WC gives arsenopyrite FeAsS (+2.25% [100]/[010] shear strain) an E_strained − E_unstrained of 3.117 meV atom⁻¹ and a shear stress σs of 3.129 GPa. PET-OMat-S (machine-learned potential) predicts that TaNb2N3 (space group #187) (-3% biaxial strain parallel to (0001)) has an E_strained − E_unstrained of 49.01 meV atom⁻¹ and an average in-plane stress (tensile positive) of -24.69 GPa. GGA-PBE gives GaAlO3 (space group #8) (-1% biaxial strain parallel to (100)) an E_strained − E_unstrained of 1.824 meV atom⁻¹ and an average in-plane stress (tensile positive) of -2.668 GPa. PET-OMat-S (machine-learned potential) gives Al4P2AsSb (space group #25) (-3% biaxial strain parallel to (010)) an E_strained − E_unstrained of 18.71 meV atom⁻¹ and an average in-plane stress (tensile positive) of -4.251 GPa. PBE+D3(BJ) predicts that InTe (space group #12) (+1.5% biaxial strain parallel to (001)) has an E_strained − E_unstrained of 2.424 meV atom⁻¹ and an average in-plane stress (tensile positive) of 0.885 GPa. GGA-PBEsol predicts that CoAg2Cu2 (space group #160) (+1.5% biaxial strain parallel to (0001)) (remark: doubtful) has an E_strained − E_unstrained of 4.849 meV atom⁻¹. PET-OMAD-S (machine-learned potential) predicts that BaHg2As2 (space group I4/mmm) (+1.2% uniaxial strain along [110]) has an E_strained − E_unstrained of 0.430 meV atom⁻¹ and an axial stress under uniaxial loading (tensile positive) of 0.430 GPa. PET-OMAD-S (machine-learned potential) gives Rb4Au7Sn2 (space group #166) (+1.5% biaxial strain parallel to (11-20)) an E_strained − E_unstrained of 2.004 meV atom⁻¹ and an average in-plane stress (tensile positive) of 0.735 GPa.